First-principles data

Formula & Symmetry & Theory & Electron effective mass [m_0] \\
\hline
Cd$_{2}$MgO$_{6}$Zn$_{3}$ & No. 146 & DFT (PBEsol) & 0.13 \\
MgCdInGa3O8 & R3m & PBE+D3 & 0.22 \\